Formula & Space group & Method & ΔH$_{f}$ [eV atom⁻¹] \\
\hline
ordered Cd$_{0.5}$Zn$_{0.5}$Sn$_{2}$O$_{5}$ & Amm2, No. 38 & r2SCAN & -1.7 \\
PbSi$_{4}$C$_{5}$ & P3m1, No. 156 & r2SCAN & 0.2 \\